With r2SCAN ΔSCF on r2SCAN+rVV10 geometries, we obtain for an F atom (in F4Mo; bonded to Mo; F-Mo 1.82 Å) of reacted MoF6 (split into F4Mo (on Ga and O) and 2 × F (on Ga)) on bare β-Ga2O3 (010) surface (coverage = 0.73/nm2) (remark: not checked against measurements; the surface is metastable, as it has a lower form; other products may be lower; less sure, as electrons probably drifted into a level that the hole pulls down) a core-level F 1s binding-energy shift (relative to F bonded to Mo in gaseous MoF6) of -1.66 eV and a final-state (screening) part of the F 1s shift (relative to F bonded to Mo in gaseous MoF6) of -1.71 eV.
With HSE06, we obtain for Bi on Zn's site in wurtzite ZnO (P63mc) (charge +2, spin 1/2, about C3v symmetry, nucleus: O with 3 Zn at 2.05 to 2.08 Å and 1 Bi at 2.10 Å, with the most spin, mean of 3 alike) a principal ¹⁷O hyperfine value (smallest in size) of -29.6 MHz, a principal ¹⁷O hyperfine value (middle in size) of -30.0 MHz, a principal ¹⁷O hyperfine value (largest in size) of -132 MHz and a core-polarization part of the isotropic ¹⁷O hyperfine coupling of 28.4 MHz.
Calculations on the gas-phase ligand exchange Cu(P(CH3)3)(acac) + Si2H6 → CuH(P(CH3)3) + CH3C(O)CHC(CH3)OSiH2SiH3 (acac: acetylacetonate) with PBE0-D3(BJ)//ωB97X-D3(BJ) (remark: not checked against measurements) yield a reaction enthalpy at 298 K of 91.2 kJ/mol.
Calculations on atomic N adsorbed on Ir(111) precovered with 5.8 N per nm² (1.03 nm² cell) with rev-vdW-DF2 yield a net Bader charge on the adsorbate of -0.70 e, a work function change on adsorption of 0.13 eV and a highest harmonic wavenumber of the adsorbate of 581 cm-1.
With r2SCAN+rVV10, we obtain for the etch step *HfCl + HCl(g) → *HfCl-Cl + H (on 1 O), where Cl is shared with Hf (HCl splitting its H-Cl bond; once the site has reacted with 1 HCl) on bare m-HfO2(-111) surface (1.31 nm² supercell) (remark: not checked against measurements) an adsorption energy before reaction (negative if bound) of -0.80 eV.
Calculations on an O atom (bonded to 4 In; 3.78 Å from the defect) at interstitial H (charge -1; as a hydroxyl; nearest metals In at 2.5 Å, In at 2.6 Å, In at 2.7 Å, In at 2.8 Å and In at 2.9 Å) in a-In2O3 with r2SCAN (remark: such values missed their lab check; a learned potential made the glass; it may ionize in a larger cell; metals trap two of the electrons, and in HSE06 such forms are almost never as stable as charge +1; includes a lasting rearrangement of the glass) yield a quadrupole coupling C_Q of ¹⁷O of 3.38 MHz and a field-gradient asymmetry η of 0.40.
With r2SCAN+rVV10, we obtain for a gain peak (mostly the C-H stretch of CH3 bonded to two Si) in the infrared difference spectrum (after less before, reacting groups only, field normal to the surface, 20 cm-1 line width) of the step SiMe3(NMe2) → SiMe3* + NMe2* on pristine β-Si3N4(0001) (1.5 nm² surface cell) (remark: not checked against measurements; the product may have lower forms) an infrared intensity gained (per cell, as that of one line of the same height) of 24 km/mol.
Calculations on an O atom (bonded to 1 In, 1 Ga and 2 Zn; to 1 Ga and 2 Zn without the defect; 3.62 Å from the defect) at interstitial H (charge -1; as a hydroxyl; nearest metals Zn at 2.5 Å, Zn at 2.6 Å, Ga at 2.7 Å, In at 2.9 Å and Zn at 3.0 Å) in amorphous multicomponent oxide with In, Ga and Zn cations in a mole ratio of 1:1:2 with r2SCAN (remark: not checked against measurements; a learned potential made the glass; metals trap two of the electrons, and in HSE06 such forms are almost never as stable as charge +1; includes a lasting rearrangement of the glass; without the cell's charged background, about 0.2 eV higher per unit of positive charge; with the core hole its sign may differ) yield an initial-state O 1s binding-energy shift (relative to its element's mean in the defect-free film) of 0.22 eV and an initial-state O 1s binding-energy shift (relative to the same atom without the defect) of -0.25 eV.
With PBEsol on r2SCAN geometries, we obtain for Na on Ir's site in IrO2 (P42/mnm) (remark: not checked against measurements) a solution energy (against bulk Na and bulk Ir) of -0.18 eV.
Calculations on H2SO4-assisted hydrolysis of the Si–N bond in the silicon nitride cluster model Si(NHSiH3)2F-NHSiH3 in aqueous solution (associative mechanism, 3 additional explicit waters, preformed etchant complex at 1 mol/L) with PBE0-D3(BJ)/SMD//B3LYP-D4 (remark: this method missed its lab check; another of the molecules may react from a side branch more easily; ωB97M-V's Si-N barriers are far below those from measured etch rates) yield a Gibbs energy barrier at 25 °C (largest rise from the reactants or any minimum reached first, even off the path) of 38.3 kJ/mol and a log10 of the Eyring rate per bond in s⁻¹ (25 °C, 1 mol/L of preassociated etchant) of 6.1.
Calculations on Al(CH3CH(CH2)CH3)Br2(ads) on Al-terminated ZrAl3(110) in the D0₂₃ structure with optB88-vdW//rev-vdW-DF2 (remark: the same calculation in rev-vdW-DF2 missed its lab check) yield an adsorption energy (negative if bound) of -2.20 eV and a formation energy (against Al(s), HBr(g), CH4(g) and H2(g)) of -2.05 eV.
Calculations on Al/V-codoped HfO2 in the antipolar Pbca phase, 9.38 cation% Al and 9.38 cation% V (stress-free, Hf26Al3V3O64 SQS supercell, one configuration) with r2SCAN (remark: not checked against measurements) yield a shortest edge of the pseudocubic cell of 4.957 Å, a middle edge of the pseudocubic cell of 5.043 Å and a longest edge of the pseudocubic cell of 5.195 Å.
Calculations on Ba-doped polar orthorhombic Hf0.5Zr0.5O2 (Pca2₁) with Ba on 6.25% of cation sites and charge-compensating vacancies on 3.12% of O sites ((001) film, 0% biaxial strain, one Hf15Zr15Ba2O62 SQS) with r2SCAN+rVV10 (remark: not checked against measurements) yield a lattice constant a of 5.297 Å, a lattice constant b of 5.035 Å and a lattice constant c of 5.121 Å.
With HSE06, we obtain for P incorporated on the O sublattice (PO) in orthorhombic Mg1 O2 Zn1 (Pmc2_1) (ordered alloy, lattice site 2a, coordination shell Mg ×2, Zn ×2 at avg. 1.98 Å, μ_i = μ_i(pure element)) (remark: not checked against measurements) a formation energy with Fermi level in mid gap of 6.13 eV, a most stable charge with Fermi level in mid gap of 1 e, a formation energy with Fermi level at valence band top (charge +5) of -3.28 eV, a formation energy with Fermi level at valence band top (charge +3) of 0.44 eV, a formation energy with Fermi level at valence band top (charge +1) of 4.20 eV and a formation energy with Fermi level at valence band top (charge 0) of 6.31 eV.
With DD-PBE0 on HSE06 geometries, we obtain for B on Si's site next to Zr on Si's site in α-quartz SiO2 (P3221) (charge 0, spin 1/2, about C1 symmetry, nucleus: Si with 4 O at 1.61 to 1.63 Å, 3.9 Å from the atom with the most spin) (remark: the isotropic part lacks core polarization) an isotropic ²⁹Si hyperfine coupling a of 1.54 MHz and an axial ²⁹Si hyperfine coupling b (A∥ = a + 2b) of -0.16 MHz.
Calculations on (0001) cleavage through a layer of substitutional Pt on Co sites in hexagonal cobalt (P6_3/mmc) (Pt coverage 4.78 atoms nm⁻² or 1 per 4 primitive 1×1 cells, no net cell charge, cleavage through a 1.98 Å interlayer gap) with r2SCAN on rescaled PBEsol geometries (remark: not checked against measurements) yield a change in the rigid work of separation per Pt atom (from the pure crystal's) of -0.54 eV, a peak traction (in rigid separation, estimated at PBEsol's peak opening) of 31.5 GPa and a relative change in the peak traction (from the pure crystal's, estimated at PBEsol's peak opening) of -9.1 %.
With BEEF-vdW on rev-vdW-DF2 geometries, we obtain for an ordered monolayer of the thiol C7H8S (R-SH → RS* + H*, R = benzyl, H* on a surface anion) on bare (10-10)-oriented GaN surface (packing density 3.04 molecules/nm², 1 per supercell) (remark: this kind of calculation missed its lab check; such changes were mostly too negative) a change in work function on coating (the step in the vacuum level, with no band bending) of -1.03 eV.
With optB88-vdW//rev-vdW-DF2, we obtain for the reaction Ru(CH3)Cp(CO)2* + O* → Ru(CH2)Cp(CO)2* + OH* on Ru(0001) precovered with 10.1 O per nm² (supercell area of 1.59 nm²) (remark: the same calculation in rev-vdW-DF2 missed its lab check on clean surfaces' barriers; the barrier may be too high, as the path starts above the reactants' lowest state; the clean surface's cell may differ in width; it binds differently on the clean surface) an energy of the transition state less that on the clean surface, both relative to the gas of 2.51 eV.
With HISS, we obtain for vanadium incorporated on the Al sublattice in wurtzite aluminum nitride (total spin moment of 2 μB in the 0 charge state and 3 μB in the -1 charge state) (remark: such values missed their lab check) a vertical emission energy if radiative (electron capture at charge 0) of 0.73 eV, a vertical photoionization energy (electron release from charge -1) of 2.51 eV, a vertical emission energy if radiative (hole capture at charge -1) of 4.11 eV and a vertical photoionization energy (hole release from charge 0) of 5.89 eV.
Calculations on the band of the bend of OH bonded to Ga (the lower in wavenumber of 2 such; one mode per cell) at the reacting site before the step O-H* + SiMe3(NMe2) → O-SiMe3* + HNMe2 on amorphous InGaZnO4 slab bearing 6.9 OH per square nanometer of surface (1.2 nm² surface cell) with rev-vdW-DF2 (remark: not checked against measurements; one small patch, and a learned potential made the glass) yield an infrared intensity (per cell, field normal to the surface) of 11 km/mol.
With r2SCAN+rVV10//rev-vdW-DF2, we obtain for SiH2I adsorbed on silicon-terminated PtSi(011) (lattice axes b < a < c) with a precoverage of 15.8 Si per nm² (supercell area of 1.58 nm²) (remark: the same calculation in rev-vdW-DF2 missed its lab check on clean surfaces; the surface itself rearranges; the layer rearranges into a lower form than its reference; the search may have missed a lower arrangement of the layer) a formation energy (against SiH4(g), HI(g) and H2(g)) of -1.69 eV and a change in adsorption energy from the clean surface (positive if weaker) of 0.30 eV.
Calculations on Ir on Ge's site in rutile GeO2 (P42/mnm) (net spin 1 μB at charge 0 and 0 μB at charge -1) with r2SCAN (remark: such energies were too low in their lab check) yield a vertical photoionization energy (electron release from charge -1) of 1.08 eV and a vertical emission energy if radiative (hole capture at charge -1) of 1.42 eV.
With r2SCAN-D4//ωB97X-D3(BJ), we obtain for the reactant complex of the gas-phase abstraction Pt(CH3)3Cp + NH2 → Pt(CH2)(CH3)2Cp + NH3 (doublet state) (remark: not checked against measurements) an enthalpy at 298 K relative to the separated reactants of -7.6 kJ/mol.
With r2SCAN, we obtain for an interstitial H atom complexed with an interstitial H atom (H(i)–H(i)) in HZO (Pc) (polar orthorhombic phase, Hf and Zr in alternate (001) planes, charge -2, C1 symmetry, local vibrational mode: the 4th highest of 6) a share of the mode's kinetic energy (on the defect's H with the shorter distance to its nearest Zr) of 0.94, a share of the mode's kinetic energy (on the defect's H with the longer distance to its nearest Zr) of 0.02 and a share of the mode's kinetic energy (on an O 2.17 Å from the defect's H) of 0.02.